{"formula": "RbMgCrBr6", "case": "slab cut parallel to the (11-20) plane, about 10 Å thick, with Cl for the outermost Br", "xc": "WC", "total magnetic moment per atom [μB per atom]": 0.3}
{"formula": "ZrIrAs", "sg": "P31m, trigonal", "case": "neutral missing arsenic atom (next to 6 Ir and 3 Zr), 27-atom cell", "xc": "HISS", "DOS near EF (about ±0.4 eV) [states/eV per atom]": 0.247}
{"formula": "La4InSnGe4", "sg": "P4/m", "xc": "DFT-PBEsol", "formation energy per atom [eV per atom]": -0.8}
{"formula": "Y3CuGa2Al3", "sg": "P-62m, hexagonal", "case": "(10-10) surface plane, 6.0 Å film", "xc": "hybrid DFT (HSE06)", "computed band-gap energy [eV]": 0.0}
{"formula": "Mg2Sc3Ag", "sg": "P4/mmm, tetragonal", "case": "lithium-on-silver substitution, 25% Li", "xc": "DFT-PBEsol", "DOS near EF (about ±0.4 eV) [states/eV per atom]": 1.108}
{"formula": "Cd4Hg2S5Te", "sg": "C222, orthorhombic", "xc": "DFT (r2SCAN)", "unit cell dimension a [Å]": 6.027, "unit-cell edge length b [Å]": 17.89, "cell parameter along the c axis [Å]": 6.022}
{"formula": "NbAu2Ag", "sg": "R3m, rhombohedral", "xc": "DFT (r2SCAN)", "formation energy per atom [eV per atom]": 0.0}
{"formula": "ordered Hf0.75Zr0.25P", "sg": "P3m1, trigonal", "case": "neutral hafnium on the zirconium site, 32-atom cell, from the pure elements", "xc": "DFT-PBEsol", "ΔEf [eV]": 0.2}
{"formula": "ordered SnGe0.5Si1.5N4", "sg": "R3m, rhombohedral", "case": "indium-on-tin substitution (6-fold site), 1 in 4", "xc": "DFT (r2SCAN)", "net spin magnetic moment per cell [μB]": 1, "maximum site-projected spin moment [μB]": 0.136}
{"formula": "Na5GaGe2", "sg": "P21/m, monoclinic", "case": "(100) surface plane, 11.1 Å film", "xc": "DFT (LDA)", "workfunction [eV]": 2.8}
{"formula": "CoCuAl2", "sg": "Fm-3m", "case": "(110) surface, 8.2 Å film", "xc": "MVS", "workfunction [eV]": 4.8}
{"formula": "Cr2Mn3Al", "sg": "P4/mmm, tetragonal", "xc": "DFT-PBEsol", "unit cell dimension a [Å]": 2.796, "cell parameter along the c axis [Å]": 8.508, "crystal density [g/cc]": 7.383, "mean nearest-neighbor separation [Å]": 2.390, "shortest interatomic distance [Å]": 2.344}
{"formula": "MgZr3O", "sg": "Pm-3m, cubic", "case": "neutral missing magnesium atom, 35-atom cell, from the pure elements", "xc": "BEEF-vdW", "ΔEf [eV]": 2.5}
{"formula": "Sr2ZnGa3Al4", "sg": "P-4m2", "case": "Hg substituting for Ga (4-fold site), 1 in 12", "xc": "r2SCAN+SOC", "DOS near EF (about ±0.4 eV) [states/eV per atom]": 0.242}
{"formula": "Pd2Au2AgCu2", "sg": "C2/m, monoclinic", "case": "(001) surface plane, 17.7 Å film", "xc": "hybrid DFT (HSE06)", "remark": "doubtful: it includes the strain energy of another functional's geometry", "surface energy [J/m²]": 1.2}
{"formula": "SiWO5", "sg": "C2/c, monoclinic", "case": "gallium-on-silicon substitution, 1 in 4", "xc": "DFT-PBEsol", "net spin magnetic moment per cell [μB]": 0.976, "maximum site-projected spin moment [μB]": 0.082}
{"formula": "LaPt4CuGa2", "sg": "R-3m", "case": "(11-20) surface, 6.4 Å film", "xc": "r2SCAN+SOC", "workfunction [eV]": 4.4}
{"formula": "IrNi3CuAl5", "sg": "P4mm, tetragonal", "case": "neutral aluminum on the nickel site (next to 8 Al), 40-atom cell, from the pure elements", "xc": "hybrid DFT (HSE06)", "remark": "doubtful: it includes the strain energy of another functional's geometry", "ΔEf [eV]": 1.7}
{"formula": "Ta2PtPd4", "sg": "C2/m, monoclinic", "case": "(100) surface plane, 8.9 Å film", "xc": "PBEsol+SOC", "surface energy [J/m²]": 2.4}
{"formula": "Fe5Si", "sg": "P4/mmm, tetragonal", "case": "lead-on-silicon substitution, 1 in 4", "xc": "DFT-PBEsol", "unit cell dimension a [Å]": 2.859, "cell parameter along the c axis [Å]": 8.244, "average distance from the impurity site to the 8 nearest atoms [Å]": 2.553, "atomic volume change ΔΩ/Ω0 [%]": 5.150}
{"formula": "MoNi2Zn", "sg": "P4/mmm, tetragonal", "case": "(110) surface plane, 11.1 Å film", "xc": "hybrid DFT (HSE06)", "workfunction [eV]": 4.3}
{"formula": "Hf3S2SeTe3", "sg": "R3, rhombohedral", "case": "two-dimensional structure, 4 layers", "xc": "optB88-vdW", "DOS near EF (about ±0.2 eV) [states/eV per atom]": 0.151}
{"formula": "LaLuNb2O8", "sg": "P2", "case": "neutral O vacancy (site 2 of 4), 24-atom cell", "xc": "DFT (r2SCAN)", "maximum host-atom displacement [Å]": 0.159}
{"formula": "CsNaTiO3", "sg": "Cmcm, orthorhombic", "case": "bromine-on-oxygen substitution (6-fold site), 1 in 24", "xc": "MACE-MPA-0+D3(BJ) (machine-learned potential)", "remark": "doubtful: it relaxed to a cell whose proportions differ from the given one's by over 8%", "substitutional energy [eV]": 3.4}